Calculated properties

Calculations on a (101)-oriented slab of Zr₂Ge (zirconium germanide) (about 10 Å thick, with Si for the outermost Ge) with HSE12s (remark: doubtful: this k-mesh is coarse for a metal) yield a work function of 3.32 eV.

With HSE06, we obtain for a chlorine atom occupying a sulfur lattice site (site 2 of 2) in Ca₂Y₃S₆ (calcium yttrium sulfide) (C2/m) (1 in 18) a substitutional energy of 1.08 eV.

With r²SCAN, we obtain for a calcium atom occupying a niobium lattice site (6-fold site) in Nb₃Si₂ (niobium silicide) (P4/mbm) (1 in 18) a density of electronic states g(E) within roughly 0.4 eV on either side of the Fermi level of 0.477 states/eV per atom.

With r²SCAN, we obtain for a lithium atom occupying a scandium lattice site in monoclinic wolframite scandium niobate (1 in 8) a total spin moment m_s of the cell of 2 μ_B and a largest on-site spin moment of 0.667 μ_B.

Calculations on the (110) face of zinc blende beryllium polonide (F-43m) (8.2 Å film) with GGA-PBEsol yield a surface energy σ of 0.41 J m⁻².

Calculations on a neutral As vacancy (next to 2 Al and 2 Ga) in Ga3AlAs2Sb2 (C2) (48-atom cell, from the pure elements) with SG4 (remark: doubtful) yield a defect formation energy of 2.74 eV.

Calculations on the (110) surface of NbAlC (P4/nmm) (11.1 Å film) with r²SCAN yield a work function of 3.75 eV.

With HSE06, we obtain for the (100) face of intermetallic MoIr₈ (I4/mmm) (4.1 Å film) a density of electronic states g(E) within roughly 0.2 eV on either side of the Fermi level of 0.756 states/eV per atom.

Calculations on intermetallic MgYZn (P-62m) with GGA-PBEsol yield an enthalpy of formation of -0.28 eV per atom.

With HSE06, we obtain for the (001) face of CaMn₄Ge₆ (calcium manganese germanide) (I-42m) (8.7 Å film) a calculated band gap E_g of 0.00 eV.

With EV93, we obtain for Mg2PbSe2Te (Cmc21) a hole eff. mass (directional harmonic avg.) of 1.418 m₀.

With HISS, we obtain for intermetallic TiTaIr₂ (P4/mmm) a density of electronic states g(E) within roughly 0.2 eV on either side of the Fermi level of 0.227 states/eV per atom and an average Fermi velocity of 7.038 10⁵ m/s.

With HSE06, we obtain for a neutral cadmium self-interstitial in Mg₃Cd₃STe₅ (P3m1) (48-atom cell) a calculated maximum gap around the Fermi energy of 0.896 eV and a calculated energy gap between occupied and unoccupied states of 0.896 eV.

With MACE-MPA-0 (machine-learned potential), we obtain for a lead atom occupying an aluminum lattice site (site 1 of 3) in intermetallic Hf₂CoAl₈ (Cmmm) (1 in 24) a substitutional energy of 1.77 eV.

Calculations on a tantalum atom occupying a calcium lattice site in intermetallic Sr₂CaAu₂ (P4/mbm) (1 in 6) with HSE06 yield a density of electronic states g(E) within roughly 0.4 eV on either side of the Fermi level of 0.545 states/eV per atom.

With r²SCAN, we obtain for the (010) surface of HgZnS2 (Pmc21) (13.8 Å film) an electron affinity of 4.55 eV.

With r²SCAN, we obtain for the (110) face of KNa₂Sb (potassium sodium antimonide) (Fm-3m) (5.4 Å film) a surface energy σ of 0.32 J m⁻².

Calculations on the (110) surface of Ag3CuAl2 (P4mm) (6.4 Å film) with PET-OMAD-S (machine-learned potential) yield a surface energy σ of 1.13 J m⁻².

With LDA, we obtain for intermetallic MgZnIn (P-6m2) (remark: doubtful: it includes the strain energy of another functional's geometry) an enthalpy of formation of 0.00 eV per atom.

With WC, we obtain for Ca2Rh3P (R-3m) a density of electronic states g(E) within roughly 0.4 eV on either side of the Fermi level of 0.517 states/eV per atom.

With PET-OMat-S (machine-learned potential), we obtain for ordered Cd₀.₈Hg₀.₂S₀.₂Se₀.₈ (Imm2) a cell volume per atom of 29.3 Å³ per atom.

With optB88-vdW, we obtain for the (0001) face of intermetallic Mg₃Y₂Au₄ (P-3m1) (9.5 Å film) a work function of 3.28 eV.

With rMS-RPBEl, we obtain for the (10-11) surface of PdCu2Sn4 (R-3m) (7.3 Å film) a density of electronic states g(E) within roughly 0.2 eV on either side of the Fermi level of 0.399 states/eV per atom.

Calculations on Pd substituting for Ni in CaNiN (P42/mmc) (25% Pd) with TM yield a density of electronic states g(E) within roughly 0.4 eV on either side of the Fermi level of 0.493 states/eV per atom.

Calculations on a neutral vacancy on the bismuth sublattice (next to 5 O) in AgBi₂O₃F (P2₁/m) (28-atom cell, from the pure elements) with r²SCAN yield a defect formation energy of 6.13 eV.

With r²SCAN, we obtain for Ba₂Ga₃Al₄Ge (barium gallium aluminum germanide) (P-4m2) a cell volume per atom of 22.8 Å³ per atom.

Calculations on intermetallic Ir₂Al₃ (P-3m1) with HSE06 yield a density of electronic states g(E) within roughly 0.4 eV on either side of the Fermi level of 0.423 states/eV per atom.

With BEEF-vdW, we obtain for the (100) face of intermetallic Pt₄Pd₃ (Immm) (4.1 Å film) a density of electronic states g(E) within roughly 0.2 eV on either side of the Fermi level of 2.605 states/eV per atom.

With MEAM (force field), we obtain for Mn3Fe5Co (Imm2) a bulk modulus K of 161 GPa.

With r²SCAN, we obtain for the (101) surface of Zr4CoPd (P4/mcc) (4.1 Å film) a calculated band gap E_g of 0.00 eV.

Calculations on a ruthenium atom occupying a silver lattice site in delafossite silver aluminate (R-3m) (1 in 7) with r²SCAN yield a total spin moment m_s of the cell of 3 μ_B.

Calculations on a neutral Mg vacancy in MgZr3N (Pm-3m) (35-atom cell) with r²SCAN yield a mean radial displacement of the defect's first coordination shell (positive outward) of 0.000 angstrom and a maximum host-atom displacement of 0.021 angstrom.